Simulation summary

At the rev-vdW-DF2 level, ZrHfBr₄Cl₂ in C2/m, No. 12 shows a density ρ of 4.771 g/cm^3, a ⟨d_NN⟩ of 2.596 angstrom, a unit-cell edge length a of 6.435 angstrom, a unit-cell edge length b of 11.73 angstrom, a c-axis lattice parameter of 6.088 angstrom and an interaxial angle β in the conventional cell of 90.67 °. According to PBEsol, RuRh in P4/mmm, No. 123 has a density ρ of 12.64 g/cm^3, a ⟨d_NN⟩ of 2.655 angstrom, an average distance from Ru to its 12 nearest neighbors of 2.666 angstrom and an average distance from Rh to its 12 nearest neighbors of 2.666 angstrom.